Calculated properties

## a-SiO₂ between two Ru(0001) contacts (1.1 extra O/nm²), Ru atom (bonded to 11 Ru at 2.64 to 2.73 Å and 1 Al at 2.77 Å; bonded to the added Al; 2.0 Å into the electrode from the electrode's outer plane) at Al on Ru's site (in the electrode's outer plane) in a stack
PBEsol ΔSCF on r2SCAN geometries results
remark: atoms' shifts narrowly missed their lab check; one small model of the interface
core-level Ru 3d binding-energy shift (relative to the same atom without the defect): -0.29 eV
initial-state part of the Ru 3d shift (relative to the same atom without the defect): -0.29 eV
final-state (screening) part of the Ru 3d shift (relative to the same atom without the defect): 0.00 eV